Computed values

W self-diffusion along the coincidence interface of W(110) with Al-terminated α-Al2O3(0001), 11:4 lattice match, 7.1° rotation, strains of 3% and -3.4% in Al2O3 by r2SCAN (remark: this method missed its lab check; an idealized interface; the cell's two interfaces act on each other across the thin layer) → migration barrier of the W vacancy (along [-111]) 2.76 eV, migration barrier of the W vacancy (along [1-12]) 2.76 eV